First-principles data

When Ho₂Ge₂O₇ in #92 is calculated with r²SCAN (remark: without LO-TO splitting), the highest-frequency Γ mode without LO–TO splitting is 892 cm⁻¹.

When CsBiCl₂F₂ in #63 is calculated with r²SCAN+rVV10 (remark: without LO-TO splitting), the highest-frequency Γ mode without LO–TO splitting is 551 cm⁻¹.

We ran r²SCAN on FeRuP₄ in #14 (remark: without LO-TO splitting) and found that its highest-frequency Γ mode without LO–TO splitting is 502 cm⁻¹.

When SrCaZr₂O₆ in #105 is calculated with r²SCAN (remark: without LO-TO splitting), the highest-frequency Γ mode without LO–TO splitting is 780 cm⁻¹.